When CaCl6Fr2Sn (space group Fm-3m, No. 225) is calculated with r2SCAN+rVV10 shifted to the HSE06 gap, the refractive index n (λ → ∞) is 1.81, the ε∞ is 3.28, the optical constant n at 589 nm is 1.86, the Abbe number (νd) is 25, the threshold energy for direct absorption of 1 per micrometer is 4.48 eV and the calculated optical absorption onset relative to Eg is 0.00 eV.